Computed values

Calculations on zinc-blende Si0.5Ge0.5 (+2% uniaxial strain parallel to [001]) with GFN1-xTB (tight binding) (remark: doubtful: the gap is so narrow that the bands may be inverted) yield an electron effective mass of 0.31 mₑ.
With HISS, we obtain for C4H8N2S2 [C2/c] an electron effective mass of 1.02 mₑ.
With DFT (r2SCAN), we obtain for SnHg3S4 [No. 215] ((001) in-plane biaxial strain of +2%, no out-of-plane cell relaxation) an electron effective mass of 0.32 mₑ.
Calculations on β-CuCNS [No. 186] (-3% uniaxial strain parallel to [11-20]) with DFT (PBEsol) yield an electron effective mass of 0.76 mₑ.
With MVS, we obtain for hexachlorobenzene (C6Cl6) (remark: doubtful) an electron effective mass of 1.04 mₑ.
Calculations on copper zinc silicon sulfide (Cu2ZnSiS4) [No. 7] with DFT (r2SCAN) yield an electron effective mass of 0.24 mₑ.
With r2SCAN+rVV10, we obtain for calcium carbonate (CaCO3) [No. 59] (at the lattice parameters of SrCO3) an electron effective mass of 2.14 mₑ.
Calculations on Mg2CdZnTe4 [I-42m] (-2% biaxial strain in the (001) plane) with DFT (PBEsol) yield an electron effective mass of 0.13 mₑ.
With AM05, we obtain for Li2AlGaSSe3 [No. 1] an electron effective mass of 0.28 mₑ.
Calculations on oxygen (O) [No. 12] (at 3 GPa) with rev-vdW-DF2 (remark: doubtful) yield an electron effective mass of 1.28 mₑ.
With vdW-DF-cx, we obtain for Li2HCl [R-3m] (+3% biaxial strain in the (0001) plane) an electron effective mass of 0.50 mₑ.
With HLE17, we obtain for Ba2AgSbO6 [No. 87] (-2.4% uniaxial strain parallel to [001]) an electron effective mass of 3.49 mₑ.
With rev-vdW-DF2, we obtain for SO2Cl2 [Fdd2] (at 2 GPa) (remark: doubtful: it relaxed to a cell whose proportions differ from the given one's by over 8%) an electron effective mass of 1.05 mₑ.
With hybrid DFT (HSE06), we obtain for Pb2Mg2SSe3 [No. 156] (at the lattice parameters of Pb2Cd2SSe3) an electron effective mass of 0.45 mₑ.
With DFT (PBEsol), we obtain for MgVO3 [No. 63] (remark: doubtful) an electron effective mass of 2.15 mₑ.
Calculations on Ba2TlNbO6 [No. 148] with DFT (PBEsol) yield an electron effective mass of 0.37 mₑ.
Calculations on Ga2F3 [No. 12] with DFT (PBEsol) yield an electron effective mass of 0.68 mₑ.
With DFT (r2SCAN), we obtain for Pb2CdSnS4 [No. 160] (remark: doubtful) an electron effective mass of 0.20 mₑ.
Calculations on ordered In0.75Ga0.25S [No. 8] (-1% biaxial strain parallel to (100)) with r2SCAN+D3(BJ) yield an electron effective mass of 0.20 mₑ.
Calculations on In3Ga2AlP6 [No. 6] (+4.5% [010]/[100] shear strain) with DFT (PBEsol) yield an electron effective mass of 0.10 mₑ.
Calculations on C5H5NSe3 [P-1] with r2SCAN+D3(BJ) yield an electron effective mass of 0.84 mₑ.
Calculations on sodium hydrogen selenide (NaHSe) [No. 9] with DFT (PBEsol) yield an electron effective mass of 0.35 mₑ.
With DFT (r2SCAN), we obtain for Cd3Zn2Se3Te2 [No. 8] an electron effective mass of 0.10 mₑ.
With MS0, we obtain for YAlCO [No. 166] an electron effective mass of 0.41 mₑ.
Calculations on B7N4P3 [No. 119] (+1% uniaxial strain parallel to [100]) with DFT (PBEsol) yield an electron effective mass of 0.32 mₑ.
Calculations on ordered SrSe0.25Te0.75 [No. 65] (-1.2% uniaxial strain parallel to [100]) with DFT (PBEsol) (remark: doubtful) yield an electron effective mass of 0.33 mₑ.
With DFT (r2SCAN), we obtain for Rb2BaSiSe4 [No. 121] an electron effective mass of 0.33 mₑ.
Calculations on Zr3Pt2NiGe3 [P3m1] with DFT (r2SCAN) yield an electron effective mass of 1.14 mₑ.
Calculations on FeC4O4 [No. 72] (+2% uniaxial strain parallel to [100]) with r2SCAN+rVV10 (remark: doubtful) yield an electron effective mass of 6.45 mₑ.
Calculations on Pb3CdSnTe5 [R3m] with SG4 yield an electron effective mass of 0.12 mₑ.
Calculations on Ag2Zn2AlGaSe6 [No. 1] (-4.5% uniaxial strain parallel to [010]) with DFT (PBEsol) (remark: doubtful: the gap is so narrow that the bands may be inverted) yield an electron effective mass of 0.08 mₑ.
Calculations on Rb4BeAsP [No. 160] with rSCAN yield an electron effective mass of 0.30 mₑ.